First-principles data

| Crystal | Space group | System | Method | Remark | Result |
|---|---|---|---|---|---|
| tetragonal WSi2 | I4/mmm | V substituting for W, under -2.4% of biaxial strain in the (001) plane, 1 in 9 | GGA-PBEsol | - | density of states within about 0.4 eV of the Fermi level 0.183 states/eV per atom |
| TaNbAsP | Imm2, no. 44 | (010) surface, 5.1 Å film | GGA-PBEsol | - | density of states within about 0.2 eV of the Fermi level 0.951 states/eV per atom |
| Co$_3$Ag | I4/mmm, no. 139 | (100) surface, 3.7 Å film | PW91 | - | work function 4.12 eV |
| AgSbI4 | P3m1 | As substituting for Sb, 1 in 4 | PBE+D3 | doubtful: the average over energy may be far from the value at the Fermi level itself, and can even change the other way | density of states within about 0.4 eV of the Fermi level 0.479 states/eV per atom |
| LaCo$_2$Ge | R$\bar{3}$m, no. 166 | - | LDA | - | lattice constant a 4.042 Å; lattice constant c 14.29 Å |
| In$_4$AlP$_2$As$_3$ | R3m, no. 160 | (11$\bar{2}$0) surface, 4.2 Å film | PBE+D3(BJ) | - | calculated smallest direct gap 1.984 eV |
| HgMgZn$_4$S$_4$Se$_2$ | Cm, no. 8 | - | r²SCAN | - | mean distance from Zn to its 4 nearest neighbours 2.393 Å; mean distance from Mg to its 4 nearest neighbours 2.460 Å |
| InTe | I4/mcm, no. 140 | (101) surface, 8.1 Å film | WC | doubtful: it includes the strain energy of another functional's geometry | surface energy 0.49 J/m² |
| B$_3$N$_2$P | Imm2, no. 44 | - | LDA | - | formation energy -0.77 eV per atom |
| TiNbRuAl$_2$ | I4mm, no. 107 | - | GGA-PBEsol | - | density of states within about 0.2 eV of the Fermi level 0.726 states/eV per atom |
| InGa2As3 | Pm | neutral As-on-Ga antisite (site 1 of 4), 24-atom cell | r²SCAN | - | mean outward shift of the defect site's first shell of neighbours 0.100 Å; largest shift of a host atom 0.197 Å |
| InBi | P6$_3$/mmc, no. 194 | (10$\bar{1}$0) surface, 3.6 Å film | LDA | doubtful | density of states within about 0.2 eV of the Fermi level 0.513 states/eV per atom |
| Hf$_4$Al$_2$CN | P$\bar{3}$m1, no. 164 | (11$\bar{2}$0) surface, 4.8 Å film | GGA-PBEsol | - | work function 3.65 eV |
| NbAl$_5$ | P6$_3$22, no. 182 | (10$\bar{1}$0) surface, 8.7 Å film | r²SCAN | - | density of states within about 0.2 eV of the Fermi level 0.465 states/eV per atom |
| VRuSi | F-43m | (110) surface, 10.0 Å film | GGA-PBEsol | - | surface energy 2.06 J/m² |
| GeTe | - | ultrathin sheet | HSE | - | electron affinity 3.21 eV |
| Mg$_2$SO | P4/mmm, no. 123 | (110) surface, 9.7 Å film | PBE0@PBE | - | electron affinity 1.81 eV |
| CsCaBr3 | P63/mmc | (10-10) surface, 20.0 Å film | r²SCAN | - | electron affinity 1.50 eV |
| InGa$_2$AlP$_4$ | Cm, no. 8 | (010) surface, 3.9 Å film | GGA-PBEsol | - | surface energy 0.63 J/m² |
| HfNbZrTiO8 | I-4 | - | GGA-PBE | - | net magnetic moment 0.03 μB per atom |
| Li2TaNbO6 | R3 | - | GW (G0W0@PBE) | - | calculated band gap 5.04 eV |
| HgZn$_5$Te$_6$ | Cm, no. 8 | (010) surface, 6.5 Å film | r²SCAN | - | surface energy 0.33 J/m² |
| SrAgCoAs2 | P4/nmm | - | PET-OMat-S (machine-learned potential) | - | shear modulus (Hill average) 37.61 GPa; Young's modulus (Hill average) 97.33 GPa; elastic constant C11 126.5 GPa; elastic constant C12 49.75 GPa; elastic constant C13 57.15 GPa; elastic constant C33 127.9 GPa |
| Ga$_2$B$_4$GeP$_5$ | Cm, no. 8 | middle pair | GGA-PBEsol | doubtful | net spin moment of the cell 0.160 μB; largest spin moment on one atom 0.030 μB; interaction energy of the pair (negative for attraction) -0.608 eV |